Simulation summary

Q: What does PBEsol give for In in C2/m?
A: The avg. NN distance at the In site (6 neighbors) is 3.129 Å.

Q: What does PET-OMAD-S (machine-learned potential) give for Na3AuBr4 in I4/mmm?
A: The E_form is -1.18 eV atom⁻¹.

Q: What does GLLB-SC give for kalsilite (KAlSiO4) in P63?
A: The calculated Eg^dir is 8.714 eV.

Task: estimate the PBE result for Zn2SnGeN4 in Pc (-1.5% biaxial strain in the (010) plane).
Answer: hole effective mass mh* harmonically averaged over directions 0.294 mₑ, strain energy 5.227 meV/atom and average in-plane stress (tensile positive) -4.231 GPa

Q: What does PBEsol give for HfZrO4 in I-4m2?
A: The Voigt–Reuss–Hill shear modulus is 42.24 GPa, the polycrystalline Young's modulus (Hill) is 117.8 GPa, the elastic stiffness coefficient c11 is 346.6 GPa, the elastic stiffness coefficient c12 is 107.0 GPa and the elastic stiffness coefficient c13 is 143.9 GPa.

Q: What does PBE give for CuMnSb in I-4m2 (+2% uniaxial strain along [110])?
A: The mean lateral strain ε_lat is -0.767 %.

Task: estimate the r2SCAN result for AuBiAsI in R3m.
Answer: calculated Eg^dir 0.621 eV

Task: estimate the HSE06@PBE result for ordered Cd₀.₅Zn₀.₅Te in P3m1 (at a pressure of 6 GPa).
Answer: calculated bandgap energy 1.91 eV